According to optPBE-vdW, a tantalum-for-titanium substitution in γ-TiCu (1 in 16) (remark: doubtful: it includes the strain energy of another functional's geometry) has a ΔE$_{sub}$ of 0.36 eV.
According to HSE06 hybrid DFT, a cadmium-for-aluminum substitution in β1-Cu$_{3}$Al (1 in 8) (remark: doubtful: it includes the strain energy of another functional's geometry) has a ΔE$_{sub}$ of 0.91 eV.
According to HSE06 hybrid DFT, a palladium-for-platinum substitution (next to 6 Bi) in Pt$_{2}$Bi$_{3}$Te [#147] (1 in 12) has a ΔE$_{sub}$ of 0.19 eV.
According to DFT (PBEsol), a strontium-for-gadolinium substitution in RbGdTe$_{4}$ [#125] (1 in 4) has a ΔE$_{sub}$ of 0.54 eV.
According to HSE06 hybrid DFT, a molybdenum-for-gold substitution in B11 TiAu (1 in 16) has a ΔE$_{sub}$ of 2.02 eV.
At the MS-B86bl level, a zirconium-for-calcium substitution in CaC$_{6}$ [#166] (1 in 8) (remark: doubtful: it includes the strain energy of another functional's geometry) shows a ΔE$_{sub}$ of 1.14 eV.
At the HSE06 hybrid DFT level, V substituting for Mo in Rb2MoO2S2 [C2/c] (1 in 4) shows a ΔE$_{sub}$ of -0.11 eV.
At the r2SCAN meta-GGA level, a germanium-for-aluminum substitution (site 2 of 3) in ScIn$_{2}$Al$_{3}$N$_{6}$ [#8] (1 in 9) shows a ΔE$_{sub}$ of 3.91 eV.
According to vdW-DF2, a tin-for-aluminum substitution in HfPdAgAl [#216] (1 in 8) (remark: doubtful: it includes the strain energy of another functional's geometry) has a ΔE$_{sub}$ of 0.93 eV.
At the r2SCAN meta-GGA level, a tin-for-magnesium substitution in rocksalt MgSe [#225] (1 in 27) shows a ΔE$_{sub}$ of 2.65 eV.
According to MACE-MPA-0 (machine-learned potential), a magnesium-for-aluminum substitution in AgAlSSe [#24] (1 in 8) has a ΔE$_{sub}$ of -0.04 eV.
According to PET-OMat-S (machine-learned potential), a selenium-for-arsenic substitution (4-fold site) in CdAs$_{4}$ [#14] (1 in 24) has a ΔE$_{sub}$ of 0.02 eV.
At the HSE06 hybrid DFT level, a magnesium-for-tin substitution in Ti$_{2}$Sn [#194] (1 in 12) (remark: doubtful: it includes the strain energy of another functional's geometry) shows a ΔE$_{sub}$ of 1.75 eV.
According to r²SCAN+rVV10, a silver-for-tin substitution (next to 3 Br and 3 I) in Sn$_{3}$Br$_{2}$I$_{4}$ [#164] (1 in 12) has a ΔE$_{sub}$ of 1.38 eV.
According to SevenNet-l3i5 (machine-learned potential), a lithium-for-copper substitution in YCuOSe [#129] (1 in 8) has a ΔE$_{sub}$ of -1.75 eV.
At the r2SCAN meta-GGA level, a manganese-for-tin substitution in Ca$_{2}$SnO$_{4}$ [#55] (1 in 8) shows a ΔE$_{sub}$ of -0.05 eV.
At the optB88-vdW level, a lead-for-silver substitution in Zr$_{2}$Ag [#139] (1 in 9) (remark: doubtful: it includes the strain energy of another functional's geometry) shows a ΔE$_{sub}$ of 0.34 eV.
At the DFT (PBEsol) level, a gallium-for-palladium substitution in TaPd$_{2}$ [#71] (1 in 18) shows a ΔE$_{sub}$ of 0.10 eV.
At the HSE06 hybrid DFT level, a sulfur-for-nitrogen substitution (site 2 of 3) in SrZnC$_{2}$N$_{4}$ [#11] (1 in 16) shows a ΔE$_{sub}$ of 2.16 eV.
At the PET-OMat-S (machine-learned potential) level, a tantalum-for-scandium substitution in ScCu$_{5}$ [#216] (1 in 4) shows a ΔE$_{sub}$ of 1.45 eV.
At the r2SCAN meta-GGA level, P substituting for O (4-fold site) in MgCuVO4 [Cmcm] (1 in 16) shows a ΔE$_{sub}$ of 5.31 eV.
According to BLYP, an indium-for-lead substitution in Ti$_{6}$Pb$_{2}$O [#164] (1 in 6) (remark: doubtful: it includes the strain energy of another functional's geometry) has a ΔE$_{sub}$ of -0.47 eV.
According to r2SCAN meta-GGA, a tellurium-for-antimony substitution (site 3 of 5) in Ga$_{4}$Al$_{2}$AsSb$_{5}$ [#156] (1 in 20) (remark: doubtful) has a ΔE$_{sub}$ of 0.26 eV.
At the DFT-LDA level, a tellurium-for-sulfur substitution (site 2 of 3) in monoclinic Ga$_{2}$S$_{3}$ [#9] (1 in 18) (remark: doubtful: it includes the strain energy of another functional's geometry) shows a ΔE$_{sub}$ of 1.20 eV.